Calculated properties

Calculations on Cu2InCrS4 (space group Cm) (element: Cr) with PBEsol+U+V (U and V by linear response) yield a maximum local magnetic moment (PBEsol+U+V) of 3.30 μ_B.